Computed values

formula & symmetry & functional & result \\
\hline
Ag$_{2}$ZrF$_{6}$ & P2$_{1}$/c & r2SCAN meta-GGA & electron effective mass m* 0.62 mₑ \\
RbY(NH$_{2}$)$_{4}$ & C2/c & r²SCAN + SOC & spin splitting ΔE$_{VB}$ 0.00 meV; spin-splitting coefficient α$_{VB}$ 0.00 eV Å; conduction-electron spin splitting 0.00 meV; conduction band spin splitting parameter α$_{c}$ 0.00 eV Å \\
olivine-type Mg$_{2}$GeS$_{4}$ & - & r2SCAN meta-GGA & stiffness matrix element C$_{44}$ 30.7 GPa; stiffness matrix element C$_{55}$ 28.7 GPa; stiffness matrix element C$_{66}$ 28.8 GPa \\
Ti$_{5}$Rh$_{3}$ & P4/mmm & r2SCAN meta-GGA & shear modulus 66.9 GPa; elastic modulus (E) 178 GPa; Poisson's ratio ν 0.33; ρ$_{calc}$ 7.52 g/cm3; K 178 GPa; universal anisotropy index A^U 0.32 \\